Calculated properties

1. Au3Si [Cmmm]: r2SCAN+SOC calculated band gap 0.00 eV
2. RbLiS [P-6m2]: revPBE0 calculated band gap 4.34 eV